Calculated properties

## Ba8CuGa2 in C2/m, K substituting for Ba (next to 1 Cu and 3 Ga), 12.5% K
DFT-HSE06 results
D(E) averaged from about 0.4 eV below to about 0.4 eV above E<sub>F</sub>: 0.854 states/eV per atom

## Pt<sub>3</sub>SSe<sub>3</sub>Te<sub>2</sub> in P1, #1, Sb<sub>Te</sub> center (site 1 of 2), 1 in 8
DFT-r2SCAN results
remark: doubtful: it relaxed to a cell whose proportions differ from the given one's by over 8%
D(E) averaged from about 0.4 eV below to about 0.4 eV above E<sub>F</sub>: 0.187 states/eV per atom

## Rh<sub>2</sub>Mg in Fd-3m, #227, In<sub>Mg</sub> center, 1 in 8
HSE12s results
D(E) averaged from about 0.4 eV below to about 0.4 eV above E<sub>F</sub>: 0.543 states/eV per atom

## Ga<sub>5</sub>N<sub>4</sub>As in R3m, #160, C<sub>N</sub> center (site 2 of 4), 1 in 16
N12 results
D(E) averaged from about 0.4 eV below to about 0.4 eV above E<sub>F</sub>: 0.064 states/eV per atom

## AlLa<sub>2</sub>Ge<sub>2</sub> in P4/mbm, #127, neutral Al<sub>Ge</sub> center, 30-atom cell
DFT (LDA) results
D(E) averaged from about 0.4 eV below to about 0.4 eV above E<sub>F</sub>: 0.432 states/eV per atom

## YNiCu in Pmma, neutral Y-on-Cu antisite, 24-atom cell
SG4 results
D(E) averaged from about 0.4 eV below to about 0.4 eV above E<sub>F</sub>: 0.699 states/eV per atom

## InCaB<sub>2</sub>O<sub>6</sub> in R-3, #148, Ga<sub>In</sub> center, 1 in 4
DFT-PBEsol results
D(E) averaged from about 0.4 eV below to about 0.4 eV above E<sub>F</sub>: 0.494 states/eV per atom

## GaNi<sub>6</sub>Fe<sub>5</sub> in C2/m, #12
DFT-HSE06 results
D(E) averaged from about 0.4 eV below to about 0.4 eV above E<sub>F</sub>: 0.276 states/eV per atom
spin polarization near E<sub>F</sub>: -26.43 %
max. atomic spin moment m<sub>s</sub>: 3.317 μB

## ZnPt<sub>4</sub>Sc<sub>5</sub> in P4/mmm, #123, Pd<sub>Pt</sub> center (next to 5 Pt, 8 Sc and 1 Zn), 1 in 16
DFT-r2SCAN results
D(E) averaged from about 0.4 eV below to about 0.4 eV above E<sub>F</sub>: 0.574 states/eV per atom

## anti-Th3P4-type Y<sub>4</sub>Sb<sub>3</sub>
DFT-HSE06 results
D(E) averaged from about 0.4 eV below to about 0.4 eV above E<sub>F</sub>: 0.795 states/eV per atom

## W<sub>2</sub>Si<sub>14</sub>GeC<sub>15</sub> in Cm, #8
r2SCAN+SOC results
D(E) averaged from about 0.4 eV below to about 0.4 eV above E<sub>F</sub>: 0.151 states/eV per atom

## Rh<sub>4</sub>Mo in C2/m, #12
HISS results
D(E) averaged from about 0.4 eV below to about 0.4 eV above E<sub>F</sub>: 0.779 states/eV per atom

## face-centered cubic metallic rhodium, neutral V<sub>Rh</sub> center, 27-atom cell
DFT-r2SCAN results
D(E) averaged from about 0.4 eV below to about 0.4 eV above E<sub>F</sub>: 1.422 states/eV per atom

## HfMn4Al in F-43m, Zn substituting for Mn, 1 in 16
DFT-r2SCAN results
D(E) averaged from about 0.4 eV below to about 0.4 eV above E<sub>F</sub>: 0.661 states/eV per atom
spin polarization near E<sub>F</sub>: -18.97 %
max. atomic spin moment m<sub>s</sub>: 3.491 μB

## Ti<sub>3</sub>MgN in R-3m, #166
r2SCAN+SOC results
D(E) averaged from about 0.4 eV below to about 0.4 eV above E<sub>F</sub>: 0.707 states/eV per atom

## ScCoP in Pnma
DFT-HSE06 results
D(E) averaged from about 0.4 eV below to about 0.4 eV above E<sub>F</sub>: 0.477 states/eV per atom